Computed values

At the DFT-r2SCAN level, BiCd2LuO6 (R-3) shows a field gradient Vzz (Lu) of 6.58 ×10²¹ V/m², a field gradient's asymmetry (Lu) of 0.00, a quadrupole coupling size (Lu) of 555 MHz, a highest NQR line (Lu) of 119 MHz, a field gradient Vzz (Bi) of -4.58 ×10²¹ V/m² and a field gradient's asymmetry (Bi) of 0.00.
According to r²SCAN+rVV10, I6KNa2Sb (R3) has a field gradient Vzz (K) of 0.28 ×10²¹ V/m², a field gradient's asymmetry (K) of 0.00, a quadrupole coupling size (K) of 0.401 MHz, a highest NQR line (K) of 0.201 MHz, a field gradient Vzz (Sb) of -0.40 ×10²¹ V/m² and a field gradient's asymmetry (Sb) of 0.00.
At the DFT-r2SCAN level, In3Mg2Pd3 (P63/mcm) shows a field gradient Vzz (Mg) of -0.46 ×10²¹ V/m², a field gradient's asymmetry (Mg) of 0.00, a quadrupole coupling size (Mg) of 2.23 MHz, a highest NQR line (Mg) of 0.670 MHz, a field gradient Vzz (Pd) of -5.25 ×10²¹ V/m² and a field gradient's asymmetry (Pd) of 0.88.
At the DFT-r2SCAN level, Ca2Al3Sn (R-3m) shows a field gradient Vzz (Ca) of -0.20 ×10²¹ V/m², a field gradient's asymmetry (Ca) of 0.00, a quadrupole coupling size (Ca) of 0.202 MHz, a highest NQR line (Ca) of 0.043 MHz, a field gradient Vzz (Al) of 1.90 ×10²¹ V/m² and a field gradient's asymmetry (Al) of 0.74.
According to r²SCAN+rVV10, C6H17Cl3GeO2P2 (P-1) has a field gradient Vzz (Ge) of -10.1 ×10²¹ V/m², a field gradient's asymmetry (Ge) of 0.19, a quadrupole coupling size (Ge) of 47.8 MHz and a highest NQR line (Ge) of 7.95 MHz.
According to DFT-r2SCAN, Ba2Cu2LaO8Ta (P4/mmm) has a field gradient Vzz (Ta) of -17.7 ×10²¹ V/m², a field gradient's asymmetry (Ta) of 0.00, a quadrupole coupling size (Ta) of 1357 MHz and a highest NQR line (Ta) of 291 MHz.
At the r²SCAN+rVV10 level, CaIn2Te4 (Cccm) shows a field gradient Vzz (Ca) of -0.94 ×10²¹ V/m², a field gradient's asymmetry (Ca) of 0.39, a quadrupole coupling size (Ca) of 0.932 MHz, a highest NQR line (Ca) of 0.197 MHz, a field gradient Vzz (In) of -4.42 ×10²¹ V/m² and a field gradient's asymmetry (In) of 0.86.
According to DFT-r2SCAN, AlB3Ni6 (Cmc21) has a field gradient Vzz (Al) of 3.03 ×10²¹ V/m², a field gradient's asymmetry (Al) of 0.53, a quadrupole coupling size (Al) of 10.8 MHz and a highest NQR line (Al) of 3.08 MHz.
At the DFT-r2SCAN level, NiSeSi (Pca21) shows a field gradient Vzz (Se) of 2.51 ×10²¹ V/m² and a field gradient's asymmetry (Se) of 0.64.
According to r²SCAN+rVV10, AsBiBr2Ca4 (P2/m) has a field gradient Vzz (Bi) of 12.6 ×10²¹ V/m², a field gradient's asymmetry (Bi) of 0.66, a quadrupole coupling size (Bi) of 129 MHz, a highest NQR line (Bi) of 20.7 MHz, a field gradient Vzz (As) of 4.32 ×10²¹ V/m² and a field gradient's asymmetry (As) of 0.60.
According to r²SCAN+rVV10, C7H13NO4 (Pc) has a field gradient Vzz (N) of -7.00 ×10²¹ V/m², a field gradient's asymmetry (N) of 0.38, a quadrupole coupling size (N) of 3.46 MHz and a highest NQR line (N) of 2.92 MHz.
According to DFT-r2SCAN, CrFe2Rh2 (C2/c) has a field gradient Vzz (Cr) of -0.89 ×10²¹ V/m², a field gradient's asymmetry (Cr) of 0.10, a quadrupole coupling size (Cr) of 3.22 MHz, a highest NQR line (Cr) of 1.61 MHz, a field gradient Vzz (Fe) of 1.34 ×10²¹ V/m² and a field gradient's asymmetry (Fe) of 0.66.
At the DFT-r2SCAN level, AlSc2Zn3 (Fmmm) shows a field gradient Vzz (Al) of 2.90 ×10²¹ V/m², a field gradient's asymmetry (Al) of 0.03, a quadrupole coupling size (Al) of 10.3 MHz and a highest NQR line (Al) of 3.08 MHz.
According to r²SCAN+rVV10, Ba4SnS5 (I4) has a field gradient Vzz (Ba) of -3.01 ×10²¹ V/m², a field gradient's asymmetry (Ba) of 0.81, a quadrupole coupling size (Ba) of 17.2 MHz, a highest NQR line (Ba) of 9.49 MHz, a field gradient Vzz (Sn) of -21.0 ×10²¹ V/m² and a field gradient's asymmetry (Sn) of 0.00.
According to r²SCAN+U, Mg3Mn2O8 (Cmce) has a field gradient Vzz (Mn) of -0.55 ×10²¹ V/m², a field gradient's asymmetry (Mn) of 0.62, a quadrupole coupling size (Mn) of 4.40 MHz and a highest NQR line (Mn) of 1.24 MHz.
According to DFT-r2SCAN, FeIr9Mn2 (P4/mmm) has a field gradient Vzz (Mn) of -1.33 ×10²¹ V/m², a field gradient's asymmetry (Mn) of 0.00, a quadrupole coupling size (Mn) of 10.6 MHz, a highest NQR line (Mn) of 3.18 MHz, a field gradient Vzz (Fe) of -0.89 ×10²¹ V/m² and a field gradient's asymmetry (Fe) of 0.00.
At the r²SCAN+rVV10 level, NaNpCl6 (C2/m) shows a field gradient Vzz (Na) of -0.36 ×10²¹ V/m², a field gradient's asymmetry (Na) of 0.51, a quadrupole coupling size (Na) of 0.899 MHz and a highest NQR line (Na) of 0.469 MHz.
According to DFT-r2SCAN, BaCoCrP2 (I-4m2) has a field gradient Vzz (P) of 2.14 ×10²¹ V/m² and a field gradient's asymmetry (P) of 0.79.
According to DFT-r2SCAN, CaCu4Ga (P-6m2) has a field gradient Vzz (Ca) of 2.67 ×10²¹ V/m², a field gradient's asymmetry (Ca) of 0.00, a quadrupole coupling size (Ca) of 2.64 MHz, a highest NQR line (Ca) of 0.565 MHz, a field gradient Vzz (Ga) of -4.53 ×10²¹ V/m² and a field gradient's asymmetry (Ga) of 0.00.
At the DFT-r2SCAN level, MnO5Pa (C2/c) shows a field gradient Vzz (Mn) of -2.92 ×10²¹ V/m², a field gradient's asymmetry (Mn) of 0.99, a quadrupole coupling size (Mn) of 23.3 MHz and a highest NQR line (Mn) of 6.18 MHz.
According to DFT-r2SCAN, AlTaZr2 (P4/mmm) has a field gradient Vzz (Zr) of 2.98 ×10²¹ V/m², a field gradient's asymmetry (Zr) of 0.00, a quadrupole coupling size (Zr) of 12.7 MHz, a highest NQR line (Zr) of 3.81 MHz, a field gradient Vzz (Ta) of 15.6 ×10²¹ V/m² and a field gradient's asymmetry (Ta) of 0.00.
According to DFT-r2SCAN, AlDyNi (P-62m) has a field gradient Vzz (Al) of -0.60 ×10²¹ V/m², a field gradient's asymmetry (Al) of 0.69, a quadrupole coupling size (Al) of 2.12 MHz and a highest NQR line (Al) of 0.589 MHz.
At the r²SCAN+U level, Ag2CuF8La (P-1) shows a field gradient Vzz (Cu) of -14.8 ×10²¹ V/m², a field gradient's asymmetry (Cu) of 0.07, a quadrupole coupling size (Cu) of 78.9 MHz and a highest NQR line (Cu) of 39.5 MHz.
At the DFT-r2SCAN level, Cd2Ce (P6/mmm) shows a field gradient Vzz (Cd) of 10.1 ×10²¹ V/m² and a field gradient's asymmetry (Cd) of 0.05.